Crystal & Method & Interfacial distance [Å] \\
\hline
V(110) on HfO2(001) (tetragonal zirconia structure) & r2SCAN+rVV10 & 1.31 \\
Ta(110) on YOF(0001) (rhombohedral oxyfluoride structure) & r2SCAN+rVV10 & 2.32 \\
interface between Tl(0001) and Li$_2$O(111) (antifluorite type) & r2SCAN+rVV10 & 2.82 \\
interface between Ir(001) and ZrSiO$_4$(101) (zircon type) & r2SCAN+rVV10 & 2.08 \\
interface between Ta(110) and YAlO$_3$(001) (orthorhombic perovskite type) & r2SCAN+rVV10 & 1.62 \\
In(101) on Hf-ended SrHfO3(101) (orthorhombic perovskite structure) & r2SCAN+rVV10 & 2.41 \\
interface between TiN(001) and TiO$_2$(101) (rutile structure) & r2SCAN+rVV10 & 1.83 \\
interface between Cu(111) and SnO$_2$(100) (rutile type) & r2SCAN+rVV10 & 1.63 \\